DFT results

When the HfTiN2(110) surface [P4/mmm] is calculated with DFT (r2SCAN) (remark: on (110), O next to Hf, H to N), the energy of H2O's fragments side by side in r2SCAN is -1.00 eV.